gaseous SiMe(OEt), name: ethoxo(methyl)silicon by r2SCAN-D4//ωB97X-D3(BJ) (remark: not checked against measurements; more diffuse functions might bind the anion more; the ion is at best metastable) → adiabatic electron affinity 0.30 eV, vertical electron detachment energy of the anion 0.42 eV
gaseous SeHMe, name: hydrido(methyl)selenium by CCSD(T)//ωB97X-D3(BJ) (remark: not checked against measurements; the ion is at best metastable) → adiabatic electron affinity for forming the anion as weakly bound fragments -0.48 eV
gaseous Si(CF3)3, name: tris(trifluoromethyl)silicon by r2SCAN-D4//ωB97X-D3(BJ) (remark: this method's mean absolute error is over its lab check's limit) → adiabatic electron affinity 3.37 eV
gaseous GaMe2(NH2), name: amidodimethylgallium by PBE0-D3(BJ)//ωB97X-D3(BJ) (remark: not checked against measurements; the ion is at best metastable) → adiabatic electron affinity -0.26 eV, vertical electron detachment energy of the anion 0.46 eV
gaseous TiCl2(NC4H8), name: dichloro(pyrrolidino)titanium by ωB97M-V//ωB97X-D3(BJ) (remark: not checked against measurements) → adiabatic electron affinity 1.29 eV
gaseous CdO, name: cadmium monoxide by B2GP-PLYP-D3(BJ)//ωB97X-D3(BJ) (remark: not checked against measurements; the neutral has a lower form) → adiabatic electron affinity 2.04 eV
gaseous NO2, name: nitrogen dioxide by r2SCAN-D4//ωB97X-D3(BJ) (remark: this method's mean absolute error is over its lab check's limit) → adiabatic electron affinity 1.92 eV
gaseous CH3OCH2CH(CH3)OCO by ωB97M-V//ωB97X-D3(BJ) (remark: not checked against measurements) → adiabatic electron affinity 1.52 eV